At the PBEsol level, orthorhombic Y4GePTe2 (No. 65) shows a density of states within about 0.4 eV of the Fermi level of 0.294 states/eV per atom.
At the HSE06 level, orthorhombic AgCu2 (No. 63) shows a calculated band gap of 0.0 eV.